First-principles data

TiRh2Al in Fm-3m
functional: MACE-MPA-0 (machine-learned potential)
formation energy from the elements: -1.00 eV per atom

In6Al2Sb3As5 in R3m
functional: PET-MAD-S 1.6 (machine-learned potential)
formation energy from the elements: -0.33 eV per atom

monoclinic HfTaV2O8 in C2/m
functional: r2SCAN
formation energy from the elements: -3.08 eV per atom

tetragonal Au3AgIn5 in I-4m2
functional: LDA
formation energy from the elements: -0.15 eV per atom

hexagonal ZrScZn4 in P63mc
functional: PBEsol
formation energy from the elements: -0.32 eV per atom

rhombohedral CsNa2Sb in R3m
functional: SevenNet-0 (machine-learned potential)
formation energy from the elements: -0.42 eV per atom

triclinic Zn2In2GaGe in P-1, P-1-ordered, unlike-pair fraction 33%
functional: LDA
remark: doubtful: it includes the strain energy of another functional's geometry
formation energy from the elements: 0.09 eV per atom

rhombohedral Fe2Co2Si in R-3m
functional: r2SCAN
formation energy from the elements: -0.30 eV per atom

tetragonal La2HfO2 in I4/mmm
functional: r2SCAN
formation energy from the elements: -1.87 eV per atom

tetragonal MgBeSi2As4 in I-4
functional: MACE-MPA-0 (machine-learned potential)
formation energy from the elements: -0.22 eV per atom

SnGeSe2 in R-3m
functional: HSE06
remark: doubtful: it includes the strain energy of another functional's geometry
formation energy from the elements: -0.26 eV per atom

orthorhombic Y2Pt10In3Ga in Amm2
functional: PBEsol
formation energy from the elements: -0.72 eV per atom

monoclinic Pb2Cd2ZnSe5 in Cm
functional: PBEsol
formation energy from the elements: -0.45 eV per atom

thortveitite-type Mn2As2O7, in the ferromagnetic phase
functional: rSCAN
remark: doubtful: it includes the strain energy of another functional's geometry
formation energy from the elements: -1.69 eV per atom

orthorhombic Ga4N2PSb in Amm2
functional: r2SCAN
formation energy from the elements: -0.08 eV per atom

trigonal PbCd2SSe2 in P3m1
functional: mBEEF
remark: doubtful: it includes the strain energy of another functional's geometry
formation energy from the elements: -0.51 eV per atom

tetragonal Y2Au2In in P4/mbm
functional: PBEsol
formation energy from the elements: -0.85 eV per atom

hexagonal Au2In in P63/mmc
functional: revTPSS
remark: doubtful: it includes the strain energy of another functional's geometry
formation energy from the elements: -0.10 eV per atom

orthorhombic CsPbBr3 in Pnma
functional: r2SCAN
formation energy from the elements: -1.62 eV per atom

trigonal FePb2C6P6 in P-3
functional: rVV10
formation energy from the elements: 0.91 eV per atom

tetragonal Zr2N2O in I4/mmm
functional: MS0
formation energy from the elements: -2.32 eV per atom

orthorhombic MgCdHgS3 in C2221
functional: HSE06
formation energy from the elements: -0.83 eV per atom

L12 Au3Cu
functional: LAK
remark: doubtful: it includes the strain energy of another functional's geometry
formation energy from the elements: 0.03 eV per atom
experiment: Au3Cu (phase not stated): formation enthalpy -16.1 kJ/mol (298 K)

SnGeS3 in P-31m
functional: vdW-DF3-opt1
remark: doubtful: it includes the strain energy of another functional's geometry
formation energy from the elements: -0.41 eV per atom